Simulation summary

When a surface Si atom (bonded to 3 O, and to F of the adsorbate; 2.3 Å below the adsorbate-free surface's top heavy atom) beside reacted WF6 (split into CH3F5W (with CH3 from the slab, with no bond to the surface) and F (on Si)) on CH3-terminated α-cristobalite SiO2(101) (4.9 Si-CH3/nm²) (adsorbed at an areal density of 0.61/nm²) is calculated with r2SCAN ΔSCF on r2SCAN+rVV10 geometries (remark: its lab check passed, but had no case like this; other products may be lower), the Si 2p3/2 BE (vs. E_vac of the adsorbate-free surface, one-point calibration to experiment) is 108.17 eV, the Si 2p3/2 BE shift from the substrate signal is 0.70 eV, the initial-state component of the Si 2p3/2 binding energy shift with respect to the substrate line is 0.50 eV and the final-state relaxation term in BE(Si 2p3/2) − BE(substrate Si 2p3/2) is 0.20 eV.